First-principles data

HgMgSSe (space group P3m1) by strained cells' levels (r2SCAN, without spin-orbit coupling) => holes' deformation potential 1.2 eV
3R-Cl2Zr by strained cells' levels (r2SCAN, without spin-orbit coupling) => holes' deformation potential 0.7 eV
alpha-KNO3, temperature: 300, bands: hse06, carriers: holes, doping: 19 by strained cells' levels (r2SCAN, without spin-orbit coupling) => holes' deformation potential 0.9 eV
Y2ScN3 (space group P-3m1) by strained cells' levels (r2SCAN, without spin-orbit coupling) => holes' deformation potential 3.3 eV
Cu2ZnSiSe2S2 (space group C2) by strained cells' levels (r2SCAN, without spin-orbit coupling) => holes' deformation potential 1.6 eV
Cd2CuGaTe4 (space group I-42m) by strained cells' levels (r2SCAN, without spin-orbit coupling) => holes' deformation potential 1.9 eV
Cu2SiTe3 (space group Cc) by strained cells' levels (r2SCAN, without spin-orbit coupling) => holes' deformation potential 2.3 eV
CuGa2AsTe2 (space group I-4m2), temperature: 300, bands: hse06, carriers: holes, doping: 19 by strained cells' levels (r2SCAN, without spin-orbit coupling) => holes' deformation potential 2.5 eV